Calculations on a Zn atom (bonded to 4 O; 3.98 Å from the defect) at an O vacancy holding two H (charge 0; as two H on metals; the missing O was bonded to 2 Ga and 1 Zn; nearest metals Ga at 1.7 Å, Ga at 1.9 Å, Zn at 2.0 Å, Zn at 3.8 Å and In at 3.9 Å) in amorphous InGaZnO4 with HSE06 on r2SCAN geometries (remark: such values missed their lab check; a learned potential made the glass) yield a ⁶⁷Zn NMR quadrupolar coupling parameter C_Q of -12.5 MHz.